We ran r2SCAN on a Sn-on-Ti substitution in TiN (remark: not checked against measurements) and found that its relaxation volume is 6.8 Å³, its strain derivative of the formation energy under tensile biaxial strain in the (001) plane is -196 meV/% and its formation energy change per unit tensile strain under [100] uniaxial stress is -80 meV/%. We ran PBEsol on rescaled r2SCAN geometries on a suspended (100)-oriented film, 0.44 nm in thickness, of CoSi2 (Fm-3m) (3-layer slab, Si-terminated on both sides) (remark: this method missed its lab check on elements' work functions) and found that its WF is 4.66 eV. We ran r2SCAN+rVV10 on the reaction Ge-O + H2 → Ge-H + H-O of one molecule with one Ge-O bond in amorphous-phase GeO2 (transition structure for scission of a representative 1.76 Å bond in a 126° Ge–O–Ge bridge, target Ge bound to 4 O, departing O to 2 Ge) (remark: a learned potential made the glass; reducing the cations instead may be far more favourable) and found that its Bader charge on the attacked Ge atom is 2.39 e, its Bader effective charge of the departing O atom is -1.22 e, its Bader charge of the molecule's attacking hydrogen is -0.39 e and its net Bader charge on the transferring H is 0.46 e. When an In atom (bonded to 5 O; 3.80 Å from the defect) at an O vacancy (charge +2; the missing O was bonded to 4 Zn; nearest metals Zn at 2.4 Å, Zn at 2.5 Å, Zn at 2.5 Å, Zn at 2.6 Å and Zn at 2.8 Å) in amorphous In-Zn oxide (In:Zn = 1:3) is calculated with HSE06 on r2SCAN geometries (remark: such values missed their lab check, which had only other elements; a learned potential made the glass), the indium-115 quadrupolar coupling C_Q is 172 MHz. When an O vacancy with added NH near the interface of amorphous HfO2 on amorphous InGa3Zn2O8 (0.2 Å into the amorphous HfO2 from interface 1) is calculated with r2SCAN (remark: one site in one model; the passivant doesn't stay bonded at the defect; this method missed its lab check), the relaxed O-H bond length, charge +4 is 0.965 Å, the oxygen–hydrogen harmonic stretching wavenumber, charge state +4 is 3753 cm-1, the anharmonic O-H stretch wavenumber, charge state +4 is 3578 cm-1, the harmonic O–²H stretching frequency, charge state +4 is 2732 cm-1 and the anharmonic O-deuterium stretching vibrational frequency in the +4 charge state is 2639 cm-1. When the gas-phase reaction Nb(iPr)Cl4 → NbCl4 + iPr is calculated with PBE0-D3(BJ), the reactant Nb-C distance to the leaving group is 2.159 Å, the overall Wiberg-Mayer bond order between the leaving ligand and the rest of the complex is 0.87, the relaxed force constant of the cleaved bond, before cleavage is 153 N/m, the Bader charge of the leaving ligand in the reactant is -0.20 e and the electronic dissociation energy to unrelaxed fragments is 257 kJ mol⁻¹. When an Au-on-Ga substitution in GaN (μ_tot(q = 0) = 2 μB, μ_tot(q = -1) = 1 μB) is calculated with HSE06 (remark: such barriers missed their lab check, and real ones can be far lower), the Marcus barrier height for electron trapping at the defect with charge 0 is 0.86 eV and the nonradiative hole capture barrier in the Marcus approximation, charge state -1 before capture is 0.65 eV. We ran rev-vdW-DF2 on AlH(CH3)Cl on the Al/Co-terminated (110) surface of CoAl (remark: this method missed its lab check; some starts fell apart, so it may be short-lived) and found that its Ead (negative = bound) is -2.73 eV and its formation energy (reference phases: Al(s), CH4(g), HCl(g), H2(g)) is -2.76 eV.